Simulation summary

Calculations on tin-119 Mössbauer spectra of Mn2Ga2Sn in C2/m with r2SCAN yield an isomeric shift of Sn referred to CaSnO3 or SnO2 of 1.84 mm/s, a quadrupolar splitting for Sn of -1.82 mm/s, a V_zz at the Sn nucleus of 21.8 ×10²¹ V/m² and a Sn quadrupolar asymmetry parameter η_Q of 0.19.